First-principles data

* TaSTe (space group R3m), sheet, thickness 1 layer: PBE+D3(BJ) cleaving energy 0.61 J m⁻²